[RPBE on r2SCAN+rVV10 geometries] shorted parallel-plate capacitor made of (0001)-oriented WZ Al0.67Sc0.33N and (111)-oriented, titanium-terminated TiN electrodes, 8 cation planes thick, ordered alloy with zigzag chains of the minority cation, rock-salt TiN strained to the film, abrupt single-domain model, Ru replacing the metal in the electrode's first plane at the top interface, P pointing away from the top interface (remark: not checked against measurements; the electrode is strained by up to 5.6%; an electrode reconstructed): shift of the top interface's electron barrier from the unmodified interface's = 0.86 eV
[r2SCAN+rVV10] polar Pca2_1 Hf0.5Zr0.5O2(001) slab between the Ti faces of two TiN(111) electrodes shorted together, 8 cation planes thick, ordered alloy, rock-salt TiN strained to the film, abrupt single-domain model, polarization relative to cubic fluorite, Mo in place of the metal of the electrode's first plane at the top interface, polarized toward the top interface (remark: not checked against measurements; the reference film became distorted at an interface): shift of the top interface's electron barrier from the unmodified interface's = 1.56 eV